DFT results

ωB97M-V/SMD//B3LYP-D4 gives the second intermediate in the aqueous oxidation of the Ge-Si bond of Ge(OH)2F-SiH3 (a cluster model of SiGe) by H2O2 (3 further explicit waters, etchant at 1 mol/L, multistep oxidation; at this point: with the bond broken and nothing in its place) an intrinsic atomic orbital charge on the central Ge of 0.89 e and an intrinsic atomic orbital charge on the leaving Si of 1.03 e. r2SCAN+rVV10 gives an MFM capacitor at V = 0 (film: Pca21 Hf₀.₅Zr₀.₅O₂ (111), both electrodes: Ru (0001)) (6 cation planes thick, ordered alloy, hcp Ru strained to fit the film, abrupt single-domain model, polarization counted from cubic fluorite, polarized from bottom to top, with one O vacancy just under cation plane 6 from the bottom (by its place in the cubic fluorite), on a site that is threefold in the bulk, one per 45 Å², neutral cell) (remark: not checked against measurements) a distance from the emptied site to the nearest Zr (after relaxation) of 2.17 Å, a distance from the emptied site to the nearest O (after relaxation) of 2.13 Å and a distance from the emptied site to the nearest Hf (after relaxation) of 2.15 Å. HISS + one-dimensional multiphonon theory with HSE06 coupling gives a Be dopant on a Si site in alpha-quartz silicon(IV) oxide (P3₂21, #154) (μ_tot(q = +1) = 1 μB, μ_tot(q = 0) = 0 μB) (remark: the same atoms are lower as another defect; the spin is unsure; the carrier changes its orbital on the way; from an extrapolated curve; such values missed their lab check badly, and real capture can be far faster) a direct multiphonon capture cross-section at 300 K (hole capture at charge 0) of 3.2e-15 cm². transition-state theory on optB88-vdW//r2SCAN+rVV10 predicts that the reaction Hf(OiPr)4 → Hf(OiPr)3* + OiPr* (Hf(OiPr)4 = tetraisopropoxohafnium) on wurtzite CoO(0001) with 5.7 bridging OH per nm² (a model of cobalt's native oxide) (1.40 nm² cell, gas at 10 Pa) (remark: r2SCAN+rVV10 missed its lab check on sticking probabilities; includes a rearrangement of the surface; the saddle may be that of another motion; this method nearly closes the oxide's gap; with estimated vibrations) has a log10 of the rate constant of the reaction from the adsorbed state in s⁻¹ (250 °C) of 5.1. ωB97X-D3(BJ) gives gaseous Sb(CF3)3⁻ (doublet, anion of: tris(trifluoromethyl)antimony) a shortest Sb-C distance (center to ligand) of 2.220 Å, a longest Sb-C distance (center to ligand) of 2.355 Å, a smallest C-Sb-C angle of 84 degrees and a largest C-Sb-C angle of 142 degrees. PBE0-D3(BJ)/SMD//B3LYP-D4 with no outer waters gives the aqueous conversion of [InCl3(H2O)3] (distorted octahedral, singlet) to [InCl3(H2O)] (tetrahedral, singlet) (atom balance closed with H2O(liq)) (remark: not checked against measurements) a standard Gibbs energy change at 25 °C of 3.1 kJ/mol. ωB97M(2)//PBE0-D3(BJ) gives the gas-phase reaction Ge(dmamp)2 + H2O → Ge(OH)(dmamp) + Hdmamp (dmamp: 1-dimethylamino-2-methyl-2-propoxo) (remark: not checked against measurements) a reaction enthalpy at 298 K of 19.3 kJ/mol. LAK on r2SCAN geometries predicts that an O atom (bonded to 1 In and 2 Ga; 3.95 Å from the defect) at interstitial H (charge +1; as a hydroxyl; nearest metals In at 2.8 Å, In at 2.8 Å, Ga at 2.8 Å, In at 2.9 Å and Ga at 2.9 Å) in InGaZnO₄ (amorphous, low density, 4.75 g/cm³) (remark: such values missed their lab check; a learned potential made the glass) has a quadrupole coupling C_Q of ¹⁷O of 4.22 MHz. r2SCAN+rVV10 predicts that the rearranged, fluorinated (1̄11) surface of monoclinic ZrO₂ with fluorine on it, after exchange of 1.5 oxygen atoms per square nanometer for 2 F each (cell area 1.33 nm²) (remark: a rebuilt layer, which a real surface needn't reach; from a provisional projection) has a mean ICOHP of the intact back bonds to F, O before the modification (surface Zr bonded to 1 F of the added atoms) of -3.78 eV and a mean ICOHP of the intact back bonds to F, O after the modification (surface Zr bonded to 1 F of the added atoms) of -3.97 eV. optB88-vdW//rev-vdW-DF2 predicts that hexagonal rhodium monoboride (RhB) (P6₃/mmc, #194) (remark: not checked against measurements) has a harmonic enthalpy of formation at 298 K of -0.358 eV/atom. r2SCAN+rVV10 gives a lone Al adatom on free-standing Cairo-pentagonal monolayer PdSe₂ (remark: such values missed their lab check) a transition level above valence band (+1/0) of 0.47 eV, a transition level below conduction band (+1/0) of 1.14 eV, a transition level relative to the vacuum level (+1/0) of -5.14 eV, a transition level above valence band (0/-1) of 1.10 eV, a transition level below conduction band (0/-1) of 0.51 eV and a transition level relative to the vacuum level (0/-1) of -4.51 eV. r2SCAN+rVV10 predicts that a zero-bias junction of w-AlN(0001) with Ti-terminated TiN(111) on both sides (10 cation planes thick, rock-salt TiN strained to fit the film, abrupt single-domain model, at the interface that the polarization points toward) (remark: not checked against measurements; the film reconstructed here) has an areal density of contacts from the film's Al to the electrode's Ti of 36.0 per nm², a shortest length of contacts from the film's Al to the electrode's Ti of 2.88 Å and a mean length of contacts from the film's Al to the electrode's Ti of 2.88 Å. r2SCAN + transition-state theory gives hydrogen interstitial defect in amorphous In-Ga-Zn oxide of metal composition In:Ga:Zn = 5:1:6 (N = 162 atoms, sample 5) (remark: a learned potential made the glass; not checked against measurements) a ratio of the proton's diffusivity to the deuteron's (at 100 °C) of 2.5, a ratio of the proton's diffusivity to the deuteron's (at 200 °C) of 2.1, a ratio of the proton's diffusivity to the deuteron's (at 300 °C) of 1.9 and a ratio of the proton's diffusivity to the deuteron's (at 400 °C) of 1.7. optB88-vdW//rev-vdW-DF2 gives the reaction CpH* → (Cp)* + H* on Ni(111) (remark: not checked against measurements) a reaction energy (each species adsorbed separately) of -0.58 eV. ωB97M-V/SMD//B3LYP-D4 gives attack by H₂O₂, with retention of its O–O bond, that ruptures the Si–O bond of a Si(OSiH₃)₃-OH cluster representing SiO₂ in aqueous medium (3 additional explicit water molecules, 1 M etchant, associative mechanism) (remark: this method missed its lab check) a Gibbs energy of the reactant complex relative to the separated reactants (25 °C) of 24.5 kJ/mol, a Gibbs energy of the first transition state relative to the separated reactants (Si-O forms and 3 H transfers, 25 °C) of 87.9 kJ/mol, a Gibbs energy of the intermediate relative to the separated reactants (adduct, 25 °C) of 70.5 kJ/mol, a Gibbs energy of the second transition state relative to the separated reactants (Si-O breaks, 25 °C) of 74.1 kJ/mol and a Gibbs energy of the product complex relative to the separated reactants (25 °C) of 40.9 kJ/mol. r2SCAN+rVV10//rev-vdW-DF2 gives CHCHCHCHCCHC* dissociation into CHCHCCHC* and C₂H₂* on Rh(111) (remark: not checked against measurements; the slab's lower magnetic state isn't used) a reaction energy (each species adsorbed separately) of 0.24 eV.